| compound | symmetry | method | result |
|---|---|---|---|
| Pb$_{3}$Zn$_{3}$WO$_{6}$(PO$_{4}$)$_{2}$ | P321, trigonal | r2SCAN | m$_{e}$* (DOS) 4.4 m₀; 300 K effective density of conduction-band states N$_{C}$ 2.4e+20 per cm³; energy difference between the first and second conduction bands 0.20 eV; hole eff. mass 7.3 m₀; hole DOS effective mass 14 m₀; effective valence band density of states (300 K) 1.3e+21 per cm³ |
| Tl$_{2}$TiGe$_{3}$O$_{9}$ | P6$_{3}$/m, hexagonal | r2SCAN | r2SCAN E$_{g}$ w/o SOC 3.11 eV |